Simulation summary

Cu2Co2AsSb (P4mm), +1.5% uniaxial strain along [110]
functional: LDA
theoretical Eg: 0.00 eV

ordered AlP₀.₇₅As₀.₂₅ (#25)
functional: vdW-DF-C09
theoretical Eg: 1.23 eV

RbLiSO (#156)
functional: r2SCAN0
theoretical Eg: 2.93 eV

hafnium oxide (#29), +3% (001) biaxial strain
functional: HSE06@PBE
theoretical Eg: 6.30 eV
lab value: unstrained HfO2 (phase not stated): band gap 5.8 eV (approximate)

MgFeO₂ (#123)
functional: PBEsol
theoretical Eg: 0.00 eV

In5AlN6 (Pmm2)
functional: B3LYP
theoretical Eg: 1.22 eV

ordered Ta₀.₅Nb₀.₅VO₅ (#6)
functional: HSE06
theoretical Eg: 3.18 eV

ordered AlSe₀.₅S₀.₅ (#156), +1.6% (0001) biaxial strain
functional: HSE06
theoretical Eg: 1.90 eV

Cd4S2SeTe (P3m1), P3m1 order with 40% unlike pairs
functional: PBEsol
theoretical Eg: 0.00 eV

ZrSi₅N₈ (#82)
functional: PBE
theoretical Eg: 3.27 eV

rutile TiO2 (P42/mnm), +1.5% biaxial strain in the (001) plane
functional: HSEsol
theoretical Eg: 3.36 eV
lab value: unstrained TiO2 (rutile, P42/mnm): band gap 3.0 eV (bulk)

MgZn₅O₆ (#156)
functional: HSE06@PBE
theoretical Eg: 2.70 eV

Cd₂Ti₂P₃Cl₃ (#12), under 6 GPa
functional: PBEsol0
theoretical Eg: 1.20 eV

ordered Mg₀.₅Zn₀.₅O (#156)
functional: LDA (VWN)
theoretical Eg: 1.67 eV
lab value: Mg0.5Zn0.5O (alloy): band gap 4.5 eV (film)

ordered Mg₀.₂₅Cd₀.₇₅SnO₂ (#156)
functional: HSE06@PBE
theoretical Eg: 0.86 eV

ordered Mg₀.₅Cd₀.₅SnO₂ (#6), under 4 GPa
functional: HSE06@PBE
theoretical Eg: 1.01 eV